Computed values

crystal & case & method & remark & free energy rise between the two structures that determine the ωB97M-V barrier (25 °C) [kJ mol⁻¹] \\
\hline
the aqueous cleavage of the Si-O bond of SiF3-OSi(NH2)3 (a cluster model of silicon oxynitride) by OH⁻ & 3 further explicit waters, etchant at 1 mol/L, associative path & B3LYP-D4/C-PCM & this method missed its lab check & 61.8 \\
hydrolysis of the Si–Sn bond in the SiGeSn cluster model Si(OH)3-SnH3 by H2O in aqueous solution & associative pathway in pure water, 3 extra explicit H2O & B3LYP-D4/C-PCM & this method missed its lab check & 67.7 \\
Si-Ge bond oxidation in SiGe (modeled as a SiH(GeH3)2-GeH3 cluster) by peracetic acid (PAA) in aqueous solution & with 3 extra water molecules treated explicitly, 1 mol L⁻¹ etchant, oxidation via a multistep mechanism & B3LYP-D4/C-PCM & this method missed its lab check; ωB97M-V's barriers for Ge and SiGe are far above those from measured etch rates & 110.5 \\
aqueous-phase scission of the gallium–phosphorus bond in Ga(OH)2(H2O)-PH2 (a molecular model for GaP) by HBr & 3 additional explicit water molecules, 1 M preassociated etchant, incoming ligand binds to the metal first & B3LYP-D4/C-PCM & this method missed its lab check; the metal has fewer neighbors than in many solids, so may react far more easily than its film; the metal may hold too few waters; ωB97M-V's barriers on metals are below measured ones & 63.1 \\
the aqueous cleavage of the Si-N bond of Si(CH3)(OH)2-NHSiH3 (a cluster model of SiCN) by HF & 3 further explicit waters, etchant at 1 mol/L, associative path & B3LYP-D4/C-PCM & this method missed its lab check; ωB97M-V's Si-N barriers are far below those from measured etch rates & 51.0 \\
Si-O hydrolysis step in acidic wet etching of SiO2 (modeled by the Si(OH)3-OSiH3 cluster) with aqueous H3O⁺ & no further explicit waters, etchant at 1 mol/L, associative path & B3LYP-D4/C-PCM & this method missed its lab check; with so few waters the separated reactants lie too high, so the etchant seems too reactive & 75.3 \\
Si-N bond-breaking reaction in wet etching of silicon nitride by aqueous HF plus H3O⁺ (cluster model Si(NH2)3-N(SiH3)2) & extra explicit H2O: 3, etchant: 1 mol/L, preassociated, mechanism: associative & B3LYP-D4/C-PCM & this method missed its lab check; probably overstates the barrier, as another protonated group would leave first; ωB97M-V's Si-N barriers are far below those from measured etch rates & 79.7 \\
the aqueous cleavage of the Si-C bond of SiF3-CH3 (a cluster model of a low-k organosilicate) by acid hydrolysis with H3O⁺ & 3 further explicit waters, etchant at 1 mol/L, associative path & B3LYP-D4/C-PCM & this method missed its lab check; probably too high, as the hydronium must stay beside the bond & 190.1 \\
the aqueous cleavage of the Si-Si bond of SiH2-SiH2 in the ring SiH2(SiH2)5 (a cluster model of amorphous silicon) by OH⁻ & 3 further explicit waters, etchant at 1 mol/L, associative path & B3LYP-D4/C-PCM & this method missed its lab check & 77.2 \\
the aqueous cleavage of the Si-N bond of Si(NHSiH3)(OH)2-NHSiH3 (a cluster model of silicon nitride) by HF2⁻ & 3 further explicit waters, etchant at 1 mol/L, associative path & B3LYP-D4/C-PCM & this method missed its lab check; ωB97M-V's Si-N barriers are far below those from measured etch rates & 58.8 \\
Si–Si bond oxidation in Si(OH)3-SiH3 (Si cluster model) by aqueous HO2⁻ & with 4 extra water molecules treated explicitly, 1 mol L⁻¹ etchant, oxidation via a multistep mechanism & B3LYP-D4/C-PCM & this method missed its lab check & 50.3 \\
the aqueous cleavage of the Ge-H bond of Ge(SiH3)2F-H (a cluster model of SiGe) by HF & 3 further explicit waters, etchant at 1 mol/L, associative path & B3LYP-D4/C-PCM & this method missed its lab check; ωB97M-V's barriers for Ge and SiGe are far above those from measured etch rates & 123.7 \\